| crystal | system | method | remark | result |
|---|---|---|---|---|
| slab model of the orthorhombic Pca21 Hf0.5Zr0.5O2 (011) surface (free-standing, 6 cation layers) | polar direction c, Hf/Zr/Hf/Zr plane sequence, 1×2 slab cell, O²⁻ addition (positive face) and removal (negative face), 1 of each per 75 Å² cell | r2SCAN on r2SCAN+rVV10 geometries | not checked against measurements; the bare film is only metastable | E(film with charges on its faces) − E(bare film), per charge pair -2.166 eV |
| slab model of the orthorhombic Pca21 HfO2 (010) surface (free-standing, 6 cation layers) | polar c axis, coverage of 1 HF per 26 Å² on each face | one-shot HSE06 on r2SCAN+rVV10 orbitals and geometries | not checked against measurements; the bare film is only metastable | average adsorption energy E_ads per HF molecule, referenced to the clean slab (negative if favourable) -2.314 eV |